Calculated properties

C [Fd-3m], Pd on C's site, charge +2, no free-carrier scattering, 1e20 defects/cm³ by PBEsol (partly with r2SCAN force constants) + T-matrix and Boltzmann transport (remark: the same calculation in r2SCAN missed its lab check on dopants that give free carriers; from a small supercell, whose images affect the defect strongly) -> phonon thermal conductivity degradation (T = 300 K) 77 %, excess thermal resistivity at 300 K 1.4 m K/kW
gallium nitride (GaN), nitrogen vacancies, direction-averaged, q = +1, n_def = 1e20 cm⁻³, carrier-phonon scattering not included by r2SCAN + T-matrix and Boltzmann transport (remark: this method missed its lab check on dopants that give free carriers; the defect's scattering is probably a little low; a lower structure may have been missed; this charge state may not be the stable one) -> phonon thermal conductivity degradation (T = 300 K) 61 %, excess thermal resistivity at 300 K 6.5 m K/kW
monoclinic HfO2 [P21/c], P on Hf's site, charge +1, P relaxed off the site, no free-carrier scattering, 1e20 defects/cm³, averaged over directions by HSE06 (partly with r2SCAN force constants) + T-matrix and Boltzmann transport (remark: the same calculation in r2SCAN missed its lab check on dopants that give free carriers; the defect's scattering is probably a little low; the host's anharmonic force constants fit less well than usual) -> phonon thermal conductivity degradation (T = 300 K) 33 %, excess thermal resistivity at 300 K 38 m K/kW
3C-SiC [F-43m], Cd on Si's site, charge +1, 3 unpaired electrons, no free-carrier scattering, 1e20 defects/cm³ by HSE06 (partly with r2SCAN force constants) + T-matrix and Boltzmann transport (remark: the same calculation in r2SCAN missed its lab check on dopants that give free carriers; the defect's scattering is probably a little low; leaves out scattering by the defect's spin or reorientation; may not be converged in the phonon mesh; from a small supercell, whose images affect the defect strongly) -> phonon thermal conductivity degradation (T = 300 K) 64 %, excess thermal resistivity at 300 K 3.2 m K/kW
alpha-Al2O3 [R-3c], Sb on Al's site, charge -2, Sb relaxed off the site, no free-carrier scattering, 1e20 defects/cm³, averaged over directions by PBEsol (partly with r2SCAN force constants) + T-matrix and Boltzmann transport (remark: the same calculation in r2SCAN missed its lab check on dopants that give free carriers; the defect's scattering is probably a little low; may not be converged in the phonon mesh; the change in the bonds probably reaches beyond the atoms calculated) -> phonon thermal conductivity degradation (T = 300 K) 39 %, excess thermal resistivity at 300 K 17 m K/kW
aluminum antimonide (AlSb), B-on-Sb substitution, q = -2, n_def = 1 × 10²⁰ cm⁻³, no scattering by free carriers by r2SCAN + T-matrix and Boltzmann transport (remark: this method missed its lab check on dopants that give free carriers; the defect's scattering is probably a little low) -> phonon thermal conductivity degradation (T = 300 K) 59 %, excess thermal resistivity at 300 K 23 m K/kW
aluminum nitride (AlN), Na-on-Al substitution, direction-averaged, q = -2, n_def = 1e20 cm⁻³, carrier-phonon scattering not included by r2SCAN + T-matrix and Boltzmann transport (remark: this method missed its lab check on dopants that give free carriers; the defect's scattering is probably a little low) -> phonon thermal conductivity degradation (T = 300 K) 49 %, excess thermal resistivity at 300 K 2.7 m K/kW
gallium arsenide (GaAs), Mn-on-Ga substitution, charge state -1, 5 unpaired electrons, free-carrier scattering neglected, defect concentration 1 × 10²⁰ cm⁻³ by HSE06 (partly with r2SCAN force constants) + T-matrix and Boltzmann transport (remark: the same calculation in r2SCAN missed its lab check on dopants that give free carriers; the defect's scattering is probably a little low; leaves out scattering by the defect's spin or reorientation) -> phonon thermal conductivity degradation (T = 300 K) 29 %, excess thermal resistivity at 300 K 8.9 m K/kW
Ge, Ru on a lattice site, N_defect = 1E+20 cm-3, zero defect charge by HSE06 (partly with r2SCAN force constants) + T-matrix and Boltzmann transport (remark: the same calculation in r2SCAN missed its lab check; from a small supercell, whose images affect the defect strongly) -> phonon thermal conductivity degradation (T = 300 K) 23 %, excess thermal resistivity at 300 K 4.5 m K/kW
β-Ga2O3 [C2/m], C on O's site, threefold (two tetrahedral Ga neighbors) O site, neutral, C relaxed off the site, 1e20 defects/cm³, averaged over directions by r2SCAN + T-matrix and Boltzmann transport (remark: this method missed its lab check; probably a little high, from the phonon mesh) -> phonon thermal conductivity degradation (T = 300 K) 11 %, excess thermal resistivity at 300 K 6.8 m K/kW
gallium phosphide (GaP), C-on-P substitution, q = -1, n_def = 1 × 10²⁰ cm⁻³, no scattering by free carriers by r2SCAN + T-matrix and Boltzmann transport (remark: this method missed its lab check on dopants that give free carriers; the defect's scattering is probably a little low) -> phonon thermal conductivity degradation (T = 300 K) 23 %, excess thermal resistivity at 300 K 3.0 m K/kW
zinc-blende InP [F-43m], Cu on In's site, charge -2, no free-carrier scattering, 1e20 defects/cm³ by r2SCAN + T-matrix and Boltzmann transport (remark: this method missed its lab check on dopants that give free carriers; the defect's scattering is probably a little low; the change in the bonds probably reaches beyond the atoms calculated) -> phonon thermal conductivity degradation (T = 300 K) 39 %, excess thermal resistivity at 300 K 10 m K/kW
rhombohedral zinc indium gallium oxide (ZnInGaO4) [R3m], Mg-on-In substitution, ordered approximant, 1e20 defects/cc, each with charge +1, excl. free-carrier scattering, directional avg. by r2SCAN + T-matrix and Boltzmann transport (remark: this method missed its lab check on dopants that give free carriers; the defect's scattering is probably a little low; the real, disordered material conducts heat much less well; probably a little high, from the phonon mesh) -> phonon thermal conductivity degradation (T = 300 K) 25 %, excess thermal resistivity at 300 K 14 m K/kW
zinc oxide (ZnO), H-on-O substitution, direction-averaged, q = +1, n_def = 1e20 cm⁻³, carrier-phonon scattering not included by HSE06 (partly with r2SCAN force constants) + T-matrix and Boltzmann transport (remark: the same calculation in r2SCAN missed its lab check on dopants that give free carriers; the defect's scattering is probably a little low; rough, as an atom is too loosely held to be harmonic) -> phonon thermal conductivity degradation (T = 300 K) 47 %, excess thermal resistivity at 300 K 16 m K/kW
cubic BAs [F-43m], O-on-As substitution, Q = -1 e, N_unpaired = 2, off-site relaxation of O, free-carrier scattering omitted, N_defect = 1 x 10^20 cm^-3 by HSE06 (partly with r2SCAN force constants) + T-matrix and Boltzmann transport (remark: the same calculation in r2SCAN missed its lab check on dopants that give free carriers; leaves out scattering by the defect's spin or reorientation; from a small supercell, whose images affect the defect strongly) -> phonon thermal conductivity degradation (T = 300 K) 93 %, excess thermal resistivity at 300 K 7.7 m K/kW
MgO [Fm-3m], Co on Mg's site, charge +1, no free-carrier scattering, 1e20 defects/cm³ by HSE06 (partly with r2SCAN force constants) + T-matrix and Boltzmann transport (remark: the same calculation in r2SCAN missed its lab check on dopants that give free carriers; the defect's scattering is probably a little low) -> phonon thermal conductivity degradation (T = 300 K) 13 %, excess thermal resistivity at 300 K 2.7 m K/kW
Si, interstitial Zn atom, N_defect = 1E+20 cm-3, zero defect charge by PBEsol (partly with r2SCAN force constants) + T-matrix and Boltzmann transport (remark: the same calculation in r2SCAN missed its lab check; from a small supercell, whose images affect the defect strongly) -> phonon thermal conductivity degradation (T = 300 K) 51 %, excess thermal resistivity at 300 K 8.0 m K/kW
zinc blende BP, Co-on-B substitution, charge state +1, 1 unpaired electron, free-carrier scattering neglected, defect concentration 1 × 10²⁰ cm⁻³ by r2SCAN + T-matrix and Boltzmann transport (remark: this method missed its lab check on dopants that give free carriers; leaves out scattering by the defect's spin or reorientation; rough, as its spin state depends on the k-points) -> phonon thermal conductivity degradation (T = 300 K) 79 %, excess thermal resistivity at 300 K 7.9 m K/kW
β-Si3N4 [P63/m], Mg-on-Si substitution, charge state 0, 2 unpaired spins, defect concentration 1e20 cm⁻³, isotropic average by r2SCAN + T-matrix and Boltzmann transport (remark: this method missed its lab check; leaves out scattering by the defect's spin or reorientation; this method makes the pure crystal's conductivity far too high; a defect's relative effect may be much too large; the force constants are rough; sensitive to a small gap between the defect's levels) -> phonon thermal conductivity degradation (T = 300 K) 63 %
cubic BN, H-on-N substitution, charge state -2, off-site H (interstitial–vacancy-like), free-carrier scattering neglected, defect concentration 1×10²⁰ cm⁻³ by PBEsol (partly with r2SCAN force constants) + T-matrix and Boltzmann transport (remark: the same calculation in r2SCAN missed its lab check on dopants that give free carriers; the defect's scattering is probably a little low; from a small supercell, whose images affect the defect strongly; rough, as a distortion around the defect is nearly unstable) -> phonon thermal conductivity degradation (T = 300 K) 60 %, excess thermal resistivity at 300 K 1.7 m K/kW
zinc blende Ge0.5Si0.5, Mg-on-Si substitution, modeled as ordered, q = -2 defects at 1E20/cm³, no phonon scattering by electrons or holes by HSE06 (partly with r2SCAN force constants) + T-matrix and Boltzmann transport (remark: the same calculation in r2SCAN missed its lab check on dopants that give free carriers; the change in the bonds probably reaches beyond the atoms calculated; the real, disordered material conducts heat much less well) -> phonon thermal conductivity degradation (T = 300 K) 61 %, excess thermal resistivity at 300 K 12 m K/kW
zinc-blende InAs [F-43m], C on In's site, charge +1, no free-carrier scattering, 1e20 defects/cm³ by PBEsol (partly with r2SCAN force constants) + T-matrix and Boltzmann transport (remark: the same calculation in r2SCAN missed its lab check on dopants that give free carriers; the defect's scattering is probably a little low; from a small supercell, whose images affect the defect strongly; the host's gap nearly or wholly closes in this functional) -> phonon thermal conductivity degradation (T = 300 K) 38 %, excess thermal resistivity at 300 K 29 m K/kW
bixbyite In2O3 [Ia-3], Zr-on-In substitution, indium site of C2 point symmetry, charge q = +1, scattering from mobile carriers omitted, [defect] = 1 × 10²⁶ m⁻³ by HSE06 (partly with r2SCAN force constants) + T-matrix and Boltzmann transport (remark: the same calculation in r2SCAN missed its lab check on dopants that give free carriers; the defect's scattering is probably a little low) -> phonon thermal conductivity degradation (T = 300 K) 2.2 %, excess thermal resistivity at 300 K 1.8 m K/kW
monoclinic ZrO2, Al-on-Zr substitution, direction-averaged, q = -1, n_def = 1e20 cm⁻³, carrier-phonon scattering not included by HSE06 (partly with r2SCAN force constants) + T-matrix and Boltzmann transport (remark: the same calculation in r2SCAN missed its lab check on dopants that give free carriers; the defect's scattering is probably a little low; the host's anharmonic force constants fit less well than usual) -> phonon thermal conductivity degradation (T = 300 K) 13 %, excess thermal resistivity at 300 K 13 m K/kW